DFT-HSE06 run on In2Si2O7 in P21/c finished: calculated smallest valence-to-conduction band separation at the same k-point = 4.75 eV, calculated Eg (with SOC) = 4.66 eV